{"compound": "α-Al2O3", "system": "N atom occupying an O lattice site (N_{O}), charge +2, spin 1/2, about C1 symmetry, nucleus: Al with 5 O at 1.75 to 2.08 Å and 1 N at 2.06 Å, 2.06 Å from the atom with the most spin", "method": "HSE06 hybrid DFT", "remark": "the isotropic part lacks core polarization", "isotropic component of the aluminum-27 hyperfine interaction [MHz]": -11.7, "²⁷Al anisotropic hyperfine constant b (A∥ = a + 2b) [MHz]": 1.77}
{"compound": "AlN", "system": "antisite N on the Al sublattice (N_{Al}), charge +3, spin 1/2, about Cs symmetry, nucleus: Al with 4 N at 1.86 to 1.89 Å, 1.88 Å from the atom with the most spin, mean of 2 alike", "method": "r2SCAN on HSE06 geometries", "remark": "the isotropic part lacks core polarization", "isotropic component of the aluminum-27 hyperfine interaction [MHz]": -30.9, "²⁷Al anisotropic hyperfine constant b (A∥ = a + 2b) [MHz]": 1.03}